r²SCAN run on α-Al2O3 [R-3c], Mo on Al's site, net spin 2 μB at charge -1 and 1 μB at charge -2 (remark: such values missed their lab check) finished: relaxation energy (charge -1, from the geometry of charge -2) = 1.21 eV, Huang Rhys factor (charge -1, from the geometry of charge -2) = 19, effective phonon energy (charge -1, along the -1/-2 configuration coordinate) = 54 meV, effective phonon energy (charge -2, along the -1/-2 configuration coordinate) = 51 meV, emission width at 0 K (hole capture at charge -2) = 0.70 eV
HSE06 run on alpha-quartz silicon dioxide, N_{O}-Ga_{Si}, most favourable atomic arrangement for each defect charge (remark: the supercell may bias an open shell's anisotropy; depends on the cell's size; not checked against measurements) finished: lowest principal value of the elastic dipole (positive if it expands the crystal) (charge +1, Fermi level at the valence band top) = -22.1 eV, middle principal value of the elastic dipole (positive if it expands the crystal) (charge +1, Fermi level at the valence band top) = 5.9 eV, highest principal value of the elastic dipole (positive if it expands the crystal) (charge +1, Fermi level at the valence band top) = 11.6 eV
r2SCAN with half a core hole run on amorphous phase of In-Ga-Zn-O with 1:4:1 cation stoichiometry, O atom (of a hydroxyl; neighbours Ga at 1.87 Å (which has 4 O), Ga at 2.15 Å (5 O), In at 2.34 Å (6 O); H at 0.995 Å; 1.0 Å from the defect) at interstitial H (charge +1; as a hydroxyl; nearest metals Ga at 2.2 Å, Zn at 2.4 Å, Ga at 2.7 Å, In at 2.8 Å and In at 2.9 Å), broadened by 1 eV, energy scale aligned to the experimental peak of ZnO (remark: such values missed their lab check; a learned potential made the glass) finished: onset of the O K-edge absorption (where the cross-section reaches 0.25 Mb) = 534.25 eV, centroid of the O K-edge absorption (over 528 to 548 eV) = 540.45 eV, peak energy of the O K-edge absorption (1st of 4 peaks) = 536.5 eV, peak energy of the O K-edge absorption (2nd of 4 peaks) = 539.0 eV, peak energy of the O K-edge absorption (3rd of 4 peaks) = 541.4 eV, peak energy of the O K-edge absorption (4th of 4 peaks) = 544.4 eV
r²SCAN run on amorphous Ga-Zn oxide (Ga:Zn = 1:2), O atom (neighbours Ga at 1.84 Å (which has 4 O), Zn at 1.91 Å (4 O), Ga at 1.94 Å (5 O)), defect-free, quenched sample 4 (remark: not checked against measurements; a learned potential made the glass) finished: initial-state O 1s binding-energy shift (relative to its element's mean in the defect-free film) = -0.26 eV